When CoPS (pyrite-type derivative) is measured, the density is 5.08 g/cm³ (298 K, tetragonal, X-ray density). Within r2SCAN, CoPS (Pmn21) is found to have a mass density of 5.02 g/cm³, an energy relative to the most stable decomposition products of -90 meV atom⁻¹ and an E_coh of 4.30 eV/atom.
Zn2PN3 (Cmc2_1) was studied in HSE06, where its E_form equals -0.47 eV/atom.
Within r2SCAN, KPtAs (P-6m2) is found to have a bulk modulus of 54 GPa.
Within HSE06, Rb2Pb2TeSe2 (C2/c) is found to have a theoretical Eg (direct) of 1.72 eV.
Within optB86b-vdW, OH2Br2Cl (P1) is found to have a total magnetic moment per atom of 0.00 μB per atom.
Within r2SCAN+rVV10, Y6Co2Bi (Immm) is found to have a volume of 26.0 Å^3/atom.
Within r2SCAN, ScZrGe2 (Pmc2_1) is found to have a volume of 18.9 Å^3/atom.
PbBrCl (P-62m) was studied in r2SCAN+rVV10, where its mass density equals 6.69 g/cm³, its energy relative to the most stable decomposition products equals 14 meV atom⁻¹ and its E_coh equals 3.23 eV/atom.
Within HSE06, LaLu2O3F3 (Cm) is found to have a theoretical energy gap of 6.34 eV.
LiBa2Si3 (Fmmm) was studied in PBE, where its total magnetic moment per atom equals 0.00 μB per atom.
Within r2SCAN, lithium iron(III) oxide (LiFeO2) (P-6m2) is found to have a magnetization μ_0M (r2SCAN) of 0.00 T.
Within HSE06, zinc titanium nitride (ZnTiN2) (P3m1) is found to have a theoretical energy gap of 2.21 eV.
Within r2SCAN, CsInH4 (P4/mmm) is found to have a mass density of 4.29 g/cm³ and an E_coh of 2.13 eV/atom.
Within r2SCAN, TlCa2LuO5 (C2/m) is found to have a volume of 13.8 Å^3/atom.
TlBiSI2 (P21/m) was studied in rev-vdW-DF2, where its volume equals 36.2 Å^3/atom.
Eu2CrTaO6 (Fm-3m) was studied in HSE06, where its volume equals 12.2 Å^3/atom.
Within r2SCAN+U, lanthanum cobaltite (LaCoO3) (P2_1/c) is found to have an energy relative to the most stable decomposition products of -29 meV atom⁻¹.
Within r2SCAN+U, Mn2FeRuO6 (R3) is found to have a mass density of 5.64 g/cm³ and an energy relative to the most stable decomposition products of 71 meV atom⁻¹.
Within a learned potential, which relaxed it where DFT didn't, NaScGeO4 (P4_122) is found to have a MLIP equilibrium volume V0 of 11.59 Å^3/atom, an E_form (relaxed and evaluated with an ML potential) of -2.666 eV/atom and an energy relative to competing phases after MLIP-only relaxation of 106 meV atom⁻¹.
Within r2SCAN, MnFeBeB (Pmn2_1) is found to have a mass density of 6.20 g/cm³, an energy relative to the most stable decomposition products of 91 meV atom⁻¹, an E_coh of 4.70 eV/atom and an electronic DOS g(EF) of 0.25 per eV per atom.
Li2V3O7 (P1) was studied in r2SCAN+U, where its mass density equals 3.74 g/cm³ and its energy relative to the most stable decomposition products equals 48 meV atom⁻¹.
TlAgTe (Pnma) was studied in HSE06, where its theoretical energy gap equals 1.08 eV.
Pb2FeTaO6 (Amm2) was studied in r2SCAN+U, where its theoretical Eg (direct) equals 2.53 eV.
Within r2SCAN+U+rVV10, brannerite-type CuV2O6 (C2/m) is found to have a total magnetic moment per atom of 0.00 μB per atom.
Within r2SCAN+U, NaUWO6 (P2_1) is found to have a highest magnetic moment on any atom of 0.87 μ_B, a magnetisation μ0M of 0.00 T and an energy of the lowest non-ferromagnetic order relative to the ferromagnetic state of -1 meV per magnetic atom.
La3Pd4Zn4 (Immm) was studied in r2SCAN, where its volume equals 20.5 Å^3/atom.
Within r2SCAN, Cu3TaSe2S2 (Cmm2) is found to have an E_form of -0.66 eV/atom.
Within r2SCAN, CsLi2LaAs2 (P-3m1) is found to have a volume of 27.5 Å^3/atom.
Within r2SCAN+U+rVV10, VTcBr2Cl4 (C2) is found to have a theoretical energy gap of 0.65 eV.
NaB3CN2 (Cmcm) was studied in r2SCAN, where its total magnetic moment per atom equals 0.00 μB per atom.
SrCuPt2O6 (Cmmm) was studied in r2SCAN, where its mass density equals 8.77 g/cm³ and its E_coh equals 4.59 eV/atom.
Within r2SCAN+U+rVV10, Ac2NiO4 (P4/nmm) is found to have a highest magnetic moment on any atom of 1.59 μ_B, a magnetisation μ0M of 0.00 T and an energy of the lowest non-ferromagnetic order relative to the ferromagnetic state of -69 meV per magnetic atom.